Calculated properties

At the PBEsol on HSE06 geometries level, the Mn–Ge complex (Mn_Ga–Ge_Ga) in gallium mononitride (GaN) (q = +1, S = 2, approximate C1 symmetry) shows a combined contribution of all gallium atoms to the net spin magnetisation of 0.14 electrons, a combined contribution of all germanium atoms to the net spin magnetisation of 0.01 electrons, a combined contribution of all manganese atoms to the net spin magnetisation of 3.56 electrons and a combined contribution of all nitrogen atoms to the net spin magnetisation of 0.29 electrons. At the PBEsol on HSE06 geometries level, a Ta substitutional on Ga in β-gallium sesquioxide (#12) (q = +1, S = 1/2, 6-fold coordinated Ga site with a mean O–Ga distance of 2.00 Å, approximate Cs symmetry) (remark: sensitive to the k-mesh) shows a combined contribution of all gallium atoms to the net spin magnetisation of 0.19 electrons, a combined contribution of all oxygen atoms to the net spin magnetisation of 0.35 electrons and a combined contribution of all tantalum atoms to the net spin magnetisation of 0.47 electrons. According to DD-PBE0 on HSE06 geometries, the N–Ga complex (N_O–Ga_Mg) in magnesium monoxide (MgO) (charge state -1, S = 1/2, approximately C_4v symmetry) (remark: this charge is never the stable one) has a combined contribution of all gallium atoms to the net spin magnetisation of 0.42 electrons, a combined contribution of all magnesium atoms to the net spin magnetisation of 0.09 electrons, a combined contribution of all nitrogen atoms to the net spin magnetisation of 0.07 electrons and a combined contribution of all oxygen atoms to the net spin magnetisation of 0.43 electrons.